Compound; Symmetry; System; Method; Result
AlSc3O6; R3; uniaxial strain ∥ [0001]: +1.5%; rigid-ion Morse (force field); "strain energy E_s 1.907 meV atom⁻¹; uniaxial normal stress (compression negative) 3.770 GPa"
Ta4Mo2RuCo; R-3m; -; r2SCAN meta-GGA; "N(E) within ~0.2 eV of E_F 0.335 states/eV per atom; spin polarization near the Fermi level 42.54 %; highest spin moment of any atom 1.481 Bohr magnetons"